Calculated properties

a tetragonal CaInN(110) slab [P4/nmm, tetragonal] (10.2 Å film) was studied in PBEsol, where its vacuum work function equals 3.56 eV.

Within HSE06, a tetragonal V7Si(100) slab [I4/mmm, tetragonal] (4.2 Å film) is found to have a vacuum work function of 4.39 eV.

Within GAM, the (100) surface of YPd3Au4 [Immm] (9.9 Å film) is found to have a vacuum work function of 4.25 eV.

Within SCAN+rVV10, a (10-10) slab of Hf6Sn2Ge (about 13 Å thick (on the ordered crystal's own axes)) is found to have a vacuum work function of 4.12 eV.